{"compound": "Nb5H4", "space_group": "Cccm", "method": "DFT-r2SCAN", "energy to give off H2 [eV per molecule]": 1.12, "mass that the first step gives off as H2 [%]": 0.10}
{"compound": "Mg3Rb2H8", "space_group": "R-3m", "method": "DFT-r2SCAN", "remark": "the crystal is unstable", "energy to give off H2 [eV per molecule]": 0.14}